Computed values

We ran DFT-PBEsol on Ag$_3$NaS$_4$Zr (No. 215) and found that its bulk modulus is 40 GPa. When AsNSr$_2$Zn (No. 11) is calculated with PET-OMAD-S (machine-learned potential), the bulk modulus is 53 GPa. We ran MACE-MPA-0 (machine-learned potential) on Zn2SiO4 (I-42m) and found that its bulk modulus is 100 GPa. When Pd$_3$Te$_4$ (No. 227) is calculated with DFT-HSE06, the bulk modulus is 82 GPa. When Nb$_2$Ta (No. 139) is calculated with DFT-PBEsol, the bulk modulus is 191 GPa. We ran SevenNet-l3i5 (machine-learned potential) on AsBiGa$_2$Sn$_4$ (No. 82) and found that its bulk modulus is 31 GPa. We ran DFT-PBEsol on PtSr$_2$Zn (No. 11) and found that its bulk modulus is 38 GPa. When FrLuS$_2$ (No. 194) is calculated with PET-MAD-S 1.6 (machine-learned potential), the bulk modulus is 44 GPa.